Simulation summary

With PBEsol ΔSCF on r2SCAN+rVV10 geometries, we obtain for a C atom (in C6H15O3Si; bonded to 2 H, O and C; one of 3 alike) of reacted Si(OEt)4 (split into C6H15O3Si (on O) and C2H5O (on Si)) on dried a-SiO2 with strained, exposed Si atoms and 1.4 free OH groups per nm² (coverage 0.69 per nm²) (remark: not checked against measurements; one small patch, and a learned potential made the glass; the surface is metastable, as it has a lower form; other products may be lower) a core-level C 1s binding-energy shift (relative to C bonded to 2 H, O and C in gaseous Si(OEt)4) of 0.29 eV.
Calculations on a Zn atom (bonded to 3 O at 1.98 to 2.13 Å and 1 Ga at 2.48 Å; 3.0 Å from the defect's centre; 1.3 Å into the amorphous In3GaZn2O8 from the interface) at an O vacancy with added H (charge +1; 0.4 Å into the amorphous HfO2 from the interface) in a stack of all-amorphous HfO2-on-In3GaZn2O8 stack with HSE06 ΔSCF (remark: atoms' shifts narrowly missed their lab check; one small model of the interface; atoms move off their sites; the passivant doesn't stay bonded at the defect) yield a Zn 2p chemical shift from the average binding energy in the bulk-like region of the amorphous In3GaZn2O8 in the absence of the defect of 0.16 eV.
Calculations on an O atom (bonded to 2 Ga and 1 Zn; 3.74 Å from the defect) at interstitial H (charge -1; as a hydroxyl; nearest metals Zn at 2.3 Å, Zn at 2.4 Å, Ga at 2.5 Å, In at 2.7 Å and In at 3.0 Å) in a-In–Ga–Zn–O with cation ratio In:Ga:Zn = 1:2:1 with HSE06 on r2SCAN geometries (remark: such values missed their lab check; a learned potential made the glass; metals trap two of the electrons, and in HSE06 such forms are almost never as stable as charge +1) yield a ¹⁷O C_Q of 5.69 MHz.
Calculations on the elementary step CH2C(C)CC(CH)CH2* + * → CH2C(C)CC(CH)CH* + H* on Ru(10-15) with r2SCAN+rVV10//rev-vdW-DF2 (remark: the same calculation in rev-vdW-DF2 missed its lab check) yield a barrier height from the adsorbed reactant to the transition state of 1.11 eV.
Calculations on Mo migration by the vacancy mechanism in NiAl (space group Pm-3m) (on Al's site, paired with a vacancy of Al) with optB86b-vdW on r2SCAN geometries (remark: not checked against measurements) yield a solute–vacancy binding enthalpy at 0 K (positive when the pair is bound) of 0.32 eV.
Calculations on the reaction SiF2* → SiF* + F* on Si-terminated CoSi2(111) with rev-vdW-DF2 (remark: this method missed its lab check) yield a barrier height from the adsorbed reactant to the transition state of 1.03 eV and a TS energy vs. gas-phase reactant of -0.98 eV.
With r2SCAN ΔSCF on r2SCAN+rVV10 geometries, we obtain for an N atom (bonded to O and N, and to Rh of the surface) of intact adsorbed N2O on pristine Rh(111) (coverage 1.01 per nm²) (remark: not checked against measurements; at best metastable, as a reacted form is lower) a core-level N 1s binding-energy shift (relative to N bonded to N and O in gaseous N2O, after adding the adsorbate-free surface's work function) of -6.53 eV, an initial-state part of the N 1s shift (relative to N bonded to N and O in gaseous N2O, after adding the adsorbate-free surface's work function) of -0.78 eV and a final-state (screening) part of the N 1s shift (relative to N bonded to N and O in gaseous N2O, after adding the adsorbate-free surface's work function) of -5.75 eV.
Calculations on Ir(EtCp)(chd) adsorbed on Ir(111) precovered with 5.6 NH per nm² (1.61 nm² cell, chd: 1,3-cyclohexadiene) with r2SCAN+rVV10//rev-vdW-DF2 (remark: the same calculation in rev-vdW-DF2 missed its lab check on clean surfaces; the layer has a lower arrangement that the search missed; the search may have missed a lower arrangement of the layer) yield an adsorption energy E_ads (negative = bound) of -1.29 eV.